Calculated properties

OH-terminated amorphous Al2O3 (7.2 OH nm⁻²), reacted ClF3 (split into ClFO (with O from the slab, with no bond to the surface) and 2 × F (on Al)), adsorbed at a surface density of 0.90 × 10¹⁴ per cm²; r2SCAN on r2SCAN+rVV10 geometries (remark: one small patch, and a learned potential made the glass; the surface is metastable, as it has a lower form; other products may be lower); shift of the vacuum level by the adsorbate (relative to the adsorbate-free surface): 0.28 eV
clean m-ZrO2(-111), reaction Zr* + NbF5(g) → [1 Nb in Zr's place, with 1 F adsorbed]* + ZrF4(g) at a top Zr atom (originally bonded to 6 O), 1.33 nm² surface cell; r2SCAN+rVV10 (remark: not checked against measurements); reaction energy of the conversion: -0.73 eV
HfF4(100) slab, reaction Hf* + 4 F* + 3 HNMe2(g) → Hf vacancy + HfF(NMe2)3(g) + 3 HF(g) at a top Hf atom (originally bonded to 6 F), 1.52 nm² surface cell; HSE06-D3(BJ)//r2SCAN+rVV10 (remark: r2SCAN+rVV10 missed its lab check on which materials etch); overall reaction energy per atom removed: 6.50 eV
Co(0001) with 4.8 Br per nm² on its terrace, etch step *CoBr + *Br → CoBr2(g) (the Co is an adatom, and takes Br from the terrace), 0.84 nm² cell; rev-vdW-DF2//r2SCAN+rVV10 (remark: not checked against measurements); activation barrier: 0.04 eV